Simulation summary

When Zn₂Cu₂La₃P₄ (space group P3̄m1) is calculated with DFT (r2SCAN), the hyperbolic bandwidth is 0.08 eV and the absorptive part ε2 of the interband dielectric function averaged from 800 to 2500 nm is 5.8.